- dissociation of adsorbed SiH2Cl into adsorbed SiH2 and Cl on Ru(0001): RPBE//rev-vdW-DF2 (remark: not checked against measurements) reaction energy (each species adsorbed separately) -0.24 eV
- hydrogenated amorphous silicon carbide (SiC:H) with 42% H (modelled as Si40C44H60), reaction Si-C + HF → Si-F + H-C of one molecule with one Si-C bond, at one 1.92 Å bond picked as typical, with the attacked Si bonded to 4 C, and the leaving C to 2 H and 2 Si at angles of 103°, 109° and 120° to the bond: rev-vdW-DF2 on r²SCAN+rVV10 geometries (remark: the same calculation in r2SCAN+rVV10 missed its lab check on reaction energies; the glass is a bond-switching model) reaction energy (from the free gas and the empty glass, negative if favourable) 0.07 eV
- CH3CHCH* → CH2CHCH* + H* on Al/Ni-terminated NiAl(110): rev-vdW-DF2 (remark: not checked against measurements) reaction energy (each species adsorbed separately) 0.26 eV
- otherwise clean Si(001)-2×1, with one P atom just under the site, reaction Cl* + H* → HCl(g) (recombinative desorption) at the two atoms of one dimer (Si-Cl and Si-H), 2.36 nm² cell: HSE06-D3(BJ)//r²SCAN+rVV10 (remark: not checked against measurements; its electronic state is in doubt) reaction energy (to the separated products) 2.96 eV
- H/Si(001)-(2×1), reaction BH3(g) + H* → BH2* + H2(g) (exchange with a surface group; the two bonds swap partners) at a surface Ge atom next to Ge, periodic surface cell, 2.36 nm²: ωB97M-V//r²SCAN+rVV10 (remark: not checked against measurements) reaction energy (from the separated reactants to the separated products) -0.03 eV
- reaction Mo((CH3)3CN)(N(CH3)2)2* → Mo(N(CH3)2)2* + (CH3)3CN* on Mo(111): rev-vdW-DF2 (remark: this method puts whole depositions too far uphill) reaction energy (each species adsorbed separately) -0.29 eV
- surface reaction Co(PF3)2_ads → Co(PF3)_ads + PF3_ads at the Co/Si-terminated (100) surface of CoSi: RPBE//rev-vdW-DF2 (remark: this method puts whole depositions too far uphill; a bond is so stretched that an adsorbate may be little more than its pieces) reaction energy (each species adsorbed separately) -0.11 eV
- the reaction MoO2Br2* → MoO2Br* + Br* on Si-terminated hexagonal MoSi2(10-11): r²SCAN+rVV10//rev-vdW-DF2 (remark: this method puts whole depositions too far uphill; the surface itself rearranges) reaction energy (each species adsorbed separately) -0.55 eV
- dissociation of adsorbed NCCN into adsorbed CCN and N on Ir(211): rev-vdW-DF2 (remark: not checked against measurements) reaction energy (each species adsorbed separately) -0.94 eV
- the reaction CuH* + H* → Cu* + H2* on Cu(111): RPBE//rev-vdW-DF2 (remark: this method puts whole depositions too far uphill) reaction energy (each species adsorbed separately) -0.08 eV
- breakup of surface-bound CH2OH into surface-bound HCHO and H fragments on (021)-oriented, Si-terminated C49 TiSi2 (crystal axes chosen so that a < c < b): r²SCAN+rVV10//rev-vdW-DF2 (remark: not checked against measurements; the surface itself rearranges) reaction energy (each species adsorbed separately) -0.49 eV
- amorphous Al2O3 with 7.2 OH per nm², reaction O-H* + MoO2Cl2 → O-MoO2Cl* + HCl at a full inhibitor layer of pivalic acid (bound by tBuCOOH + OH* → C5H9O2* + H2O; 3.6 per nm²), less one molecule per cell,, 1.11 nm² cell: ωB97M-V//r²SCAN+rVV10 (remark: not checked against measurements; one patch of a glass that a learned potential made; the slab has a lower form) reaction energy (from the separated reactants to the separated products) -0.26 eV
- amorphous SiO2 with 4.1 OH per nm², reaction [C2H3O2]* + HfCp(NMe2)3 → NMe2* + [C2H3O2]Hf(C5H5)(NMe2)2 (HfCp(NMe2)3 = (cyclopentadienyl)tris(dimethylamido)hafnium) at a full inhibitor layer of acetic acid (bound by AcOH + OH* → C2H3O2* + H2O; 3.4 per nm²), 1.45 nm² cell: HSE06-D3(BJ)//r²SCAN+rVV10 (remark: not checked against measurements; one patch of a glass that a learned potential made; the slab has a lower form) reaction energy (from the separated reactants to the adsorbed products) -1.30 eV
- reaction H2O* + O* → 2 OH* on Al-terminated θ-CuAl2(001): rev-vdW-DF2 (remark: not checked against measurements) reaction energy (each species adsorbed separately) -0.28 eV
- reaction Co(acac)* → Co* + acac* on Co(0001), acac: acetylacetonate: rev-vdW-DF2 (remark: this method puts whole depositions too far uphill) reaction energy (each species adsorbed separately) 0.09 eV
- amorphous MoO3 with 4.1 OH/nm² (model of the native oxide on Mo), reaction SiMe3(NMe2) → SiMe3* + NMe2* (SiMe3(NMe2) = (dimethylamino)trimethylsilane), simulation cell cross-section 1.46 nm²: rev-vdW-DF2//r²SCAN+rVV10 (remark: not checked against measurements; one patch of a glass that a learned potential made) reaction energy (from the separated reactants to the adsorbed products) -1.22 eV
- Si(100)-(2×1):Cl with one Cl on each dimer atom, etch step Cl2(g) → Cl (near the surface, with no covalent bond to it) + Cl (on a further Si), with none of the surface's bonds parted (the first reaction of Cl2 near the Si-Ge back bond of (*Ge)SiCl3; once the site has reacted with 2 Cl2; Ge in place of two of the site's Si neighbours), 1.18 nm^2 surface supercell: HSE06-D3(BJ)//r²SCAN+rVV10 (remark: not checked against measurements; includes the strain of a crowded layer; the product is barely a minimum) reaction energy (from the separated reactants to the product) 1.28 eV
- CH3Cl(ads) → CH3(ads) + Cl(ads) on Si-terminated CoSi2(111): r²SCAN+rVV10//rev-vdW-DF2 (remark: not checked against measurements) reaction energy (each species adsorbed separately) -1.73 eV
- the reaction AlI3* → AlI2* + I* on Al/Co-terminated CoAl(110): optB88-vdW//rev-vdW-DF2 (remark: this method puts whole depositions too far uphill; an adsorbate has partly split; a bond is so stretched that an adsorbate may be little more than its pieces) reaction energy (each species adsorbed separately) -0.50 eV
- the reaction CH2CH2CHC* → CHCH2CHC* + H* on Rh(211): optB88-vdW//rev-vdW-DF2 (remark: not checked against measurements) reaction energy (each species adsorbed separately) -0.12 eV
- CCN(ads) → C2(ads) + N(ads) on Si-terminated PtSi(011) (axes b < a < c): r²SCAN+rVV10//rev-vdW-DF2 (remark: not checked against measurements; the surface itself rearranges) reaction energy (each species adsorbed separately) 1.93 eV
- reaction Ti(N(CH3)2)(NH2)* → Ti(HN(CH3)2)(NH)* on N/Ti-terminated TiN(100): r²SCAN+rVV10//rev-vdW-DF2 (remark: this method puts whole depositions too far uphill) reaction energy (each species adsorbed separately) 1.37 eV
- glassy SiO_x at x = 1.5 (Si44O66 structural model), reaction Si-O + HF → Si-F + H-O of one molecule with one Si-O bond, single representative bond, d(Si–O) = 1.63 Å, ∠Si–O–Si = 137°, attacked Si bonded to 3 O + 1 Si, leaving O to 2 Si: r²SCAN+rVV10 (remark: this method missed its lab check on reaction energies; the glass is a bond-switching model) reaction energy (from the free gas and the empty glass, negative if favourable) 0.32 eV
- C2H6* dissociation to C2H5* + H* over the Ru/Si-terminated CsCl-type RuSi(110) slab: RPBE//rev-vdW-DF2 (remark: not checked against measurements) reaction energy (each species adsorbed separately) 0.71 eV
- SiHCl3(ads) → SiHCl2(ads) + Cl(ads) on Si-terminated IrSi(011) (axes b < a < c): r²SCAN+rVV10//rev-vdW-DF2 (remark: not checked against measurements) reaction energy (each species adsorbed separately) -2.07 eV
- the reaction SiCl2OCH(CH2N(CH3)2)(CH3)* → dmap* + SiCl2* on Ni-terminated δ-Ni2Si(100) (axes b < a < c), dmap: 1-dimethylamino-2-propoxide: rev-vdW-DF2 (remark: not checked against measurements) reaction energy (each species adsorbed separately) 0.40 eV
- W(110) (clean surface), reaction EtSH → C2H5S* + H* (by C-H scission; EtSH = ethanethiol), simulation cell cross-section 1.13 nm²: optB88-vdW//r²SCAN+rVV10 (remark: not checked against measurements) reaction energy (from the separated reactants to the adsorbed products) -1.84 eV
- amorphous Ta2O5 network, reaction Ta-O + H2O → Ta-OH + H-O of one molecule with one Ta-O bond, one typical bond, r = 2.07 Å, θ(Ta–O–Ta) = 106°/106° to it, nearest neighbors of attacked Ta: 6 O, of leaving O: 3 Ta: r²SCAN on r²SCAN+rVV10 geometries (remark: the same calculation in r2SCAN+rVV10 missed its lab check on reaction energies; a learned potential made the glass; other bonds change too; the search is unsure in glasses with a metal; the attacked bond doesn't fully break) reaction energy (from the free gas and the empty glass, negative if favourable) 0.67 eV
- a-Si3N4 surface bearing 4.3 NH2 groups and 4.3 NH groups per nm², reaction N-H* + MoCl5 → N-MoCl4* + HCl at a full inhibitor layer of 2,2,6,6-tetramethyl-3,5-heptanedione (enol) (bound by Hthd + NH2* → C11H19O2* + NH3; 1.7 per nm²), less one molecule per cell,, simulation cell cross-section 1.16 nm²: HSE06-D3(BJ)//r²SCAN+rVV10 (remark: not checked against measurements; its edge-sharing tetrahedra may be unusually reactive; one patch of a glass that a learned potential made; the reference layer relaxed to a lower form; the slab has a lower form) reaction energy (from the separated reactants to the adsorbed products) -1.67 eV, reaction energy (from the separated reactants to the separated products) -0.58 eV
- Si46N32C26H28 model of a-SiCN:H at 21 at% H, reaction Si-C + HF → Si-F + H-C of one molecule with one Si-C bond, one 2.03 Å bond chosen for a low-energy saddle point, first shell 2 N + 2 C around the attacked Si and 4 Si around the leaving C, whose remaining bonds make angles of 112°, 121° and 131° with that bond: r²SCAN+rVV10 (remark: this method missed its lab check on reaction energies; the glass is a bond-switching model; this glass's gap and easiest reactions may be those of defects) reaction energy (from the free gas and the empty glass, negative if favourable) -1.70 eV
- dissociation of adsorbed Al(CH3CH(CH2)CH3)I2 into adsorbed AlI2 and adsorbed CH3CH(CH2)CH3 on Al/Sc-terminated Al3Sc(111): r²SCAN+rVV10//rev-vdW-DF2 (remark: this method puts whole depositions too far uphill) reaction energy (each species adsorbed separately) 0.50 eV
- HBr(a) → Br(a) + H(a) dissociation step on the Si-terminated Mo3Si(110) facet: r²SCAN+rVV10//rev-vdW-DF2 (remark: not checked against measurements) reaction energy (each species adsorbed separately) -1.03 eV